DFT results

HfGeO4 (P21212, no. 18), (001) surface plane, 11.0 Å thick film | PBEsol (remark: doubtful: the cell's symmetry or starting geometry may have kept it from a lower structure) | surface energy σ: 2.88 J/m^2
GdO2 (C2/m, no. 12), (010) surface plane, 5.8 Å thick film | PBEsol | surface energy σ: 1.28 J/m^2
Al2GaRu3 (Cmmm, no. 65), (010) surface plane, 19.0 Å thick film | LDA (remark: doubtful: it includes the strain energy of another functional's geometry) | surface energy σ: 2.70 J/m^2
U3Si (I4/mcm), (101) surface, 7.3 Å film | PET-OMat-S (machine-learned potential) | surface energy σ: 1.60 J/m^2